Simulation summary

Formula & Space group & System & Functional & Remark & Result \\
\hline
Hf2Ge & I4/mcm & Sb substituting for Hf, 1 in 16 & GGA-PBEsol & - & substitution energy E$_{sub}$ 1.76 eV \\
AlNbPd$_{14}$ & P4/mmm, no. 123 & neutral point defect V$_{\mathrm{Pd}}$ (site 4 of 5), calculated in a cell of 32 atoms & GGA-PBEsol & - & near-Fermi-level density of states (DOS, window half-width ≈ 0.4 eV) 0.957 states/eV per atom \\
As$_{2}$BiSeY$_{4}$ & P2/m, no. 10 & neutral point defect Bi$_{\mathrm{i}}$, calculated in a cell of 32 atoms & r²SCAN & - & displacement d$_{max}$ of the most displaced host atom 2.843 Å \\
HfLaO$_{6}$Sb & P312, no. 149 & (11$\bar{2}$0) facet, 5.4-Å-thick slab & GGA-PBEsol & - & computed bandgap energy 2.37 eV \\
NbP$_{4}$Ta$_{3}$ & Pmm2, no. 25 & neutral point defect V$_{\mathrm{P}}$ (site 1 of 4), 32-atom simulation cell, with respect to the elemental phases & GAM & doubtful: it includes the strain energy of another functional's geometry & E$_{form}$ 4.16 eV \\
Co5Ag3 & Imm2 & - & SevenNet-0 (machine-learned potential) & - & formation enthalpy 0.37 eV atom⁻¹ \\
D019 InNi$_{3}$ & - & point defect Mg$_{\mathrm{Ni}}$, 1 of 18 replaced & r²SCAN & - & spin polarization around the Fermi energy -24.10 %; total spin moment m$_{s}$ of the cell 2.35 μB; maximum spin magnetic moment on a single atom 0.236 μB \\
B1 CrN & - & point defect Ge$_{\mathrm{Cr}}$, 1 of 16 replaced & HSE & not the ground state & near-Fermi-level density of states (DOS, window half-width ≈ 0.4 eV) 0.073 states/eV per atom; spin polarization around the Fermi energy -19.45 %; total spin moment m$_{s}$ of the cell 44.42 μB; maximum spin magnetic moment on a single atom 2.669 μB \\
InN$_{7}$Sc$_{5}$Y & Cm, no. 8 & neutral point defect V$_{\mathrm{N}}$ (site 6 of 7), calculated in a cell of 28 atoms & HSE & - & computed width of the largest electronic gap close to E$_{F}$ 1.075 eV; computed HOMO-LUMO energy gap ΔE$_{HL}$ 0.000 eV \\
AlC$_{2}$SbZr$_{4}$ & P$\bar{6}$m2, no. 187 & - & r²SCAN & - & a 3.376 Å; lattice parameter c 14.33 Å; volumetric mass density 6.311 g/cm3; mean distance to the closest neighbouring atom 2.496 Å; shortest interatomic contact 2.312 Å \\
Ca$_{2}$GeS$_{4}$ & P2$_{1}$, no. 4 & point defect As$_{\mathrm{S}}$ (site 3 of 4), 1 of 16 replaced & GW (G₀W₀@r2SCAN) & - & computed width of the largest electronic gap close to E$_{F}$ 1.823 eV; computed HOMO-LUMO energy gap ΔE$_{HL}$ 1.823 eV \\
Ag$_{2}$Ca$_{3}$Zn & P4/mmm, no. 123 & (101) facet, 13.8-Å-thick slab & LDA & - & near-Fermi-level density of states (DOS, window half-width ≈ 0.2 eV) 0.624 states/eV per atom \\
SC16 AsGa & - & point defect Fe$_{\mathrm{Ga}}$, 1 of 16 replaced & r²SCAN & - & a 6.953 Å; average distance from the dopant site to its 4 nearest neighbors 2.457 Å; lattice volume change on a per-atom basis -0.370 % \\
AgMgSn & F$\bar{4}$3m, no. 216 & (110) facet, 4.6-Å-thick slab & r²SCAN & - & mean distance to the closest neighbouring atom 2.740 Å; film thickness (nucleus to nucleus) 2.316 Å; shortest interatomic contact 2.706 Å \\
Ir$_{4}$Nb$_{5}$Rh & P4/mmm, no. 123 & point defect Pd$_{\mathrm{Rh}}$, 1 of 4 replaced & vdW-DF3-opt1 & - & near-Fermi-level density of states (DOS, window half-width ≈ 0.4 eV) 0.798 states/eV per atom \\
Ca$_{2}$PdPt & Fm$\bar{3}$m, no. 225 & (110) facet, 9.7-Å-thick slab & HSEsol & - & computed bandgap energy 0.00 eV \\